Calculated properties

Within rev-vdW-DF2, NH2 adsorbed on TiN(111), with a full layer of NH in the places of the next N (coverage 1.08 per nm², intact) (remark: an idealized termination; at best metastable, as a reacted form is lower in r2SCAN+rVV10; a bond of the surface opens) is found to have a shortest bond from adsorbate N to surface Ti of 1.92 Å. wurtzite-type Al0.67Sc0.33N with zinc substituted on 2.08% and titanium on 2.08% of the cation sites (fully relaxed, single Al30Sc16TiZnN48 SQS) was studied in HSE06 (remark: the same calculation in r2SCAN+rVV10 missed its lab check), where its ordinary component of the high-frequency dielectric tensor, E ⊥ c equals 4.83 and its ε∞ (E ∥ c) equals 5.09. Within harmonic transition-state theory on RPBE//rev-vdW-DF2, the reaction Al(CH3)3Cl* + TiCpCl2* → Ti(CH3)CpCl2* + Al(CH3)2Cl* on Al-terminated γ-TiAl(110) (remark: may include the slab's own magnetism; a lower minimum lies just before the saddle; only an estimate, as no saddle converged) is found to have a lg(k_f/s⁻¹) at 200 °C, site-normalised, unit coverages of 2.7, a lg(k_f/s⁻¹) at 300 °C, site-normalised, unit coverages of 4.8 and a lg(k_f/s⁻¹) at 400 °C, site-normalised, unit coverages of 6.3. Within r2SCAN+rVV10 + harmonic transition-state theory on rescaled rev-vdW-DF2 geometries and vibrations, inward transport of nitrogen atoms at the (100)-oriented copper surface (1.7 × 10¹⁴ N atoms/cm², migration from the most favorable site no deeper than 2.15 Å to the most favorable one 2.15–4.3 Å deep) is found to have a common logarithm of the first-order rate constant (s⁻¹) at 200 °C of 7.0, a common logarithm of the first-order rate constant (s⁻¹) at 300 °C of 8.1 and a common logarithm of the first-order rate constant (s⁻¹) at 400 °C of 8.8. Ge on W's site in W in Im-3m was studied in r2SCAN (remark: the same calculation in PBEsol missed its lab check), where its principal value of the isotropic elastic dipole tensor, P (positive = expansive) equals -2.7 eV. Pd5AlI2 in I4/mmm (r2SCAN structure) was studied in LAK + Boltzmann transport with a constant mean free path (remark: not checked against measurements; without dispersion, so weakly bound layers or chains may lie too far apart), where its three-axis-averaged transverse orbital Δρ/ρ(0) at Bℓ = 100 T nm (ℓ the mean free path) equals 0.87 %, its three-axis-averaged transverse orbital Δρ/ρ(0) at Bℓ = 1000 T nm (ℓ the mean free path) equals 35 %, its orbital Δρ_∥/ρ_0 averaged over three axes at Bℓ = 100 T·nm equals 0.17 % and its orbital Δρ_∥/ρ_0 averaged over three axes at Bℓ = 1000 T·nm equals 6.7 %. the dissociation of adsorbed RuO2 into adsorbed RuO and O on C-precovered Ru(0001) (3.9 C atoms per nm²) (slab cell with a surface area of 1.02 nm²) was studied in harmonic transition-state theory on r2SCAN+rVV10//rev-vdW-DF2 (remark: the same calculation in rev-vdW-DF2 missed its lab check on clean surfaces' barriers; the search may have missed a lower arrangement of the layer; any barrier to entering the layer is left out), where its log10 of the probability of reaction per impinging gas molecule at 300 °C, provided the layer does not block it equals 0.0. an isolated Cd⁰–In⁰ atom pair (lowest-lying state found, taken as positive with the positive pole at In) was studied in scalar-relativistic r2SCAN, where its dipole moment function μ(R) at R = 0.35 Å equals -0.50 D, its dipole moment function μ(R) at R = 0.4 Å equals -0.50 D, its dipole moment function μ(R) at R = 0.45 Å equals -0.59 D, its dipole moment function μ(R) at R = 0.5 Å equals -0.75 D, its dipole moment function μ(R) at R = 0.6 Å equals 0.29 D and its dipole moment function μ(R) at R = 0.7 Å equals 0.27 D.